Compound & Case & Functional & Remark & Energy of the solute at its most stable segregation site minus that on a substitutional site in bulk WSi$_2$ [eV] \\
\hline
Si-site Mn at the commensurate tetragonal WSi$_2$(110)/TiN(111) heterointerface, Ti-terminated on the TiN side & one solute atom per 0.71 nm², matched at 4:9 surface cells, rotated by 0.2°, TiN strained by 1.2% and 0.4% & GGA-PBEsol & not checked against measurements; an idealized interface, with no sites tried inside the TiN & -0.56 \\
Ti on the W site at the coincidence interface between tetragonal WSi$_2$(110) and Ta-terminated TaN(0001) in the WC structure & one solute atom per 0.71 nm², matched at 4:9 surface cells, rotated by 0.2°, TaN strained by 3.1% and 2.3% & GGA-PBEsol & not checked against measurements; an idealized interface, with no sites tried inside the TaN & -0.10 \\
Sn substituting for W at the (211) twin boundary in C11b WSi$_2$ & one solute atom per 0.85 nm² & r²SCAN & not checked against measurements & -2.44 \\